First-principles data

Compound & Case & Theory & Remark & Log10 of the uptake rate on Mo(110) over that on Si3N4 (250 °C) & Log10 of the uptake rate on Mo(110) over that on Si3N4 (400 °C) \\
\hline
bare Mo(110) versus amorphous Si$_{3}$N$_{4}$ with 4.3 NH$_{2}$ and 4.3 NH per nm² & initial uptake of MoCl5 after the inhibitor tris(dimethylamino)(methyl)silane (100 Pa; a layer with a one-molecule gap in each cell wherever it stays), precursor supplied at 10 Pa & transition-state theory on rev-vdW-DF2//r²SCAN+rVV10 (no better than guessing on published processes) & this method missed its lab check on sticking probabilities; first steps on ideal surfaces, not a film's selectivity; one patch of a glass that a learned potential made; the slab has a lower form; this approach missed its lab check on selectivity; uptake on Mo(110) may be too high; uptake on Si3N4 may be too high & 0.0 & 0.5 \\